formula, system, functional, remark, reacting N-H distance at the transition state [Å], reacting O-H distance at the transition state [Å]
a-HfO₂ (6.7 OH/nm²), "reaction Hf(NMe2)4 → HfC8H24N4(H)* (in which the surface's O-H bond parts, with what it took from the surface in brackets; Hf(NMe2)4 = tetrakis(dimethylamido)hafnium) at a full inhibitor layer of pinacolborane (bound by HBpin + H* → BC6H12O2* + H2; 3.3 per nm²), less one molecule per cell,, 1.19 nm² of surface per supercell", r²SCAN+rVV10, one patch of a glass that a learned potential made, 1.35, 1.20